First-principles data

ScAlTa<sub>2</sub>O<sub>8</sub> (space group Cmmm, #65)
functional: RS-DDH
calculated bandgap: 4.27 eV

Al3SbTe2 (space group Immm)
functional: r2SCAN meta-GGA
average volume per atom: 24.4 Å^3/atom

WCdInF<sub>6</sub> (space group P312, #149)
functional: GGA-PBEsol
remark: doubtful: the cells may be in different spin or electronic states, so their differences needn't come from the stated change
E<sub>f</sub>: -1.91 eV per atom

Sr<sub>2</sub>Cr<sub>3</sub>As<sub>2</sub>O<sub>2</sub> (space group I-4m2, #119), at 12 GPa
functional: HISS
average volume per atom: 15.1 Å^3/atom

chalcopyrite magnesium silicon arsenide, +1.5% biaxial strain in the (001) plane
functional: HSE06 hybrid DFT
lowest optical-branch frequency at the BZ center (negative for an imaginary mode): 86.14 1/cm

AgCu<sub>2</sub>Sn (space group Ama2, #40)
functional: r2SCAN meta-GGA
average volume per atom: 15.8 Å^3/atom

Rb<sub>2</sub>Li<sub>2</sub>ThO<sub>4</sub> (space group C2/m, #12)
functional: DFT-LDA
E<sub>f</sub>: -2.61 eV per atom

HfCr<sub>2</sub>SiC<sub>4</sub> (space group P3m1, #156)
functional: r2SCAN meta-GGA
remark: without LO-TO splitting
highest phonon wavenumber at q = 0 (without LO–TO splitting): 724 1/cm